| Compound | System | Method | Energy relative to the unstrained cell [meV/atom] | Mean in-plane stress, positive in tension [GPa] |
|---|---|---|---|---|
| zinc-blende gallium mononitride | +1% biaxial strain in the (110) plane | PET-OMat-S (machine-learned potential) | 2.729 | 3.662 |